Computed values

1. monolayer NbOI₂ in the NbOI₂-type structure, at +2% strain along the halogen-bridged axis with the other axis held, uniform polarization reversal at fixed lattice, s is the path length over all atoms: r2SCAN+rVV10 (remark: not checked against measurements) polar displacement of the metals along the metal-oxygen chain axis at s = 0.04 Å 0.09 Å, polar displacement of the metals along the metal-oxygen chain axis at s = 0.08 Å 0.08 Å, polar displacement of the metals along the metal-oxygen chain axis at s = 0.12 Å 0.05 Å, polar displacement of the metals along the metal-oxygen chain axis at s = 0.16 Å 0.02 Å, polar displacement of the metals along the metal-oxygen chain axis at s = 0.21 Å 0.00 Å